Ta3Pd2 intermetallic in I4/mmm
functional: r2SCAN meta-GGA
a-axis lattice constant: 3.285 Å
c-axis lattice parameter: 15.47 Å
density: 15.04 g/cm^3
mean nearest-neighbour distance: 2.742 Å
shortest Ta–neighbor distance in the first coordination shell: 2.713 Å
maximum first-shell bond length around tantalum: 3.332 Å

KNa2VSe4 (potassium sodium vanadium selenide) in I-42m
functional: r2SCAN meta-GGA
a-axis lattice constant: 7.460 Å
c-axis lattice parameter: 8.455 Å
density: 3.189 g/cm^3
mean nearest-neighbour distance: 2.581 Å
Na–neighbour distance averaged over the 4 closest atoms: 2.866 Å

Pt5GaP (platinum gallium phosphide) in P4/mmm, -3% uniaxial strain parallel to [110]
functional: r2SCAN meta-GGA
a-axis lattice constant: 3.867 Å
c-axis lattice parameter: 6.967 Å
density: 17.16 g/cm^3
mean nearest-neighbour distance: 2.495 Å
shortest Pt–neighbor distance in the first coordination shell: 2.420 Å
maximum first-shell bond length around platinum: 2.802 Å
experiment: unstrained Pt5GaP (tetragonal, P4/mmm): a = 3.897, c = 6.651 Å

2H-WS2 in P63/mmc, +2% uniaxial strain along [11-20]
functional: r²SCAN+D3(BJ)
a-axis lattice constant: 3.174 Å
c-axis lattice parameter: 12.36 Å
density: 7.546 g/cm^3
mean nearest-neighbour distance: 2.399 Å
shortest S–neighbor distance in the first coordination shell: 2.399 Å
maximum first-shell bond length around sulfur: 2.416 Å
experiment: unstrained WS2 (hexagonal, P63/mmc): density = 7.5 g/cm³ (298 K); unstrained WS2 (tungstenite, P63/mmc): a = 3.154, c = 12.362 Å

PbSnSSe in P2/m, -1.5% uniaxial strain along [100]
functional: r2SCAN meta-GGA
a-axis lattice constant: 7.238 Å
unit cell dimension b: 4.254 Å
c-axis lattice parameter: 7.405 Å
density: 6.752 g/cm^3
mean nearest-neighbour distance: 2.972 Å
shortest Sn–neighbor distance in the first coordination shell: 2.952 Å

YSc2In3Se6 in C2/m
functional: r2SCAN meta-GGA
a-axis lattice constant: 6.926 Å
unit cell dimension b: 11.98 Å
c-axis lattice parameter: 8.008 Å
density: 5.203 g/cm^3
mean nearest-neighbour distance: 2.863 Å
interaxial angle β in the conventional cell: 106.7 °

YGe in P21/m
functional: r2SCAN meta-GGA
a-axis lattice constant: 4.286 Å
unit cell dimension b: 3.955 Å
c-axis lattice parameter: 5.775 Å
density: 5.900 g/cm^3
mean nearest-neighbour distance: 2.828 Å
Y–neighbour distance averaged over the 7 closest atoms: 3.041 Å

TaAsP in P-1
functional: r2SCAN meta-GGA
a-axis lattice constant: 3.341 Å
unit cell dimension b: 4.841 Å
c-axis lattice parameter: 7.002 Å
density: 9.299 g/cm^3
mean nearest-neighbour distance: 2.540 Å
Ta–neighbour distance averaged over the 11 closest atoms: 2.798 Å